Simulation summary

[r2SCAN+rVV10] Na3Ca2YbBiSb2 in Amm2: a-axis hole effective mass = 24 m_0
[r2SCAN+U] SrNi2TeO6 in R3: in-plane (ab) hole effective mass = 10 m_0, m_h* (∥ c) = 12 m_0
[r2SCAN+U+rVV10] C2H12Fe2N2O10P2 in P21/c: hole eff. mass (b direction) = 4.5 m_0, effective hole mass along a direction tilted 20° from the normal to the b–c plane = 12 m_0, hole eff. mass (20° from c) = 27 m_0
[r2SCAN+rVV10] C10H14N8O5 in Pmmn: hole eff. mass (b direction) = 2.0 m_0, m_h* (∥ c) = 3.7 m_0, a-axis hole effective mass = 4.4 m_0
[DFT-r2SCAN] LuZn3N3 in P63/mmc: in-plane (ab) hole effective mass = 0.60 m_0, m_h* (∥ c) = 3.3 m_0
[r2SCAN+rVV10] Ba2ThCd2Sb4 in C2/m: hole eff. mass (5° from c) = 0.21 m_0, hole eff. mass (b direction) = 0.49 m_0, effective hole mass along a direction tilted 5° from the normal to the b–c plane = 0.85 m_0
[DFT-r2SCAN] CeHfTi2O8 in I-4: in-plane (ab) hole effective mass = 2.0 m_0, m_h* (∥ c) = 1.7 m_0
[DFT-r2SCAN] Ca2H3Cl in P-3m1: in-plane (ab) hole effective mass = 0.20 m_0, m_h* (∥ c) = 1.9 m_0
[r2SCAN+rVV10] Ba2Bi2Se5 in P-3m1: in-plane (ab) hole effective mass = 0.49 m_0
[DFT-r2SCAN] AgB3O5 in Pna21: m_h* (∥ c) = 5.9 m_0, hole eff. mass (b direction) = 10 m_0
[r2SCAN+rVV10] Li2ReCl6 in R-3: in-plane (ab) hole effective mass = 3.9 m_0, m_h* (∥ c) = 4.8 m_0
[DFT-r2SCAN] K3Rh(C2O4)2Cl2·4H2O in C2/m: hole eff. mass (b direction) = 4.7 m_0, m_h* (26° from c*) = 5.0 m_0
[r2SCAN+rVV10] Ag3PdCl7 in Cm: effective hole mass along a direction tilted 16° from the normal to the b–c plane = 5.7 m_0, hole eff. mass (16° from c) = 7.4 m_0, hole eff. mass (b direction) = 7.8 m_0
[r2SCAN+rVV10] Tl2ZrI4Cl2 in C2/m: hole eff. mass (b direction) = 0.58 m_0, m_h* (∥ c) = 0.74 m_0, hole effective mass perpendicular to the bc plane = 13 m_0
[r2SCAN+rVV10] GaNb4Te6Se2 in Imm2: hole eff. mass (b direction) = 1.2 m_0, m_h* (∥ c) = 3.9 m_0, a-axis hole effective mass = 4.4 m_0
[r2SCAN+rVV10] MgPuCl6 in C2/m: hole effective mass at 13° from [10−1] = 1.3 m_0, hole effective mass at 14° from [101] = 3.5 m_0, hole eff. mass (b direction) = 3.9 m_0